Computed values

According to DFT (r2SCAN), W_Sc (site 2 of 2) in hexagonal Sc4ZnC2Bi [P-6m2] (on 1 of 16 sublattice sites) has an electronic DOS in a window of about ±0.4 eV centered on the Fermi energy of 0.528 states/eV per atom.

According to HSEsol+SOC, monoclinic ordered ScP0.5Sb0.5 [C2/m] has an electronic DOS in a window of about ±0.4 eV centered on the Fermi energy of 0.163 states/eV per atom.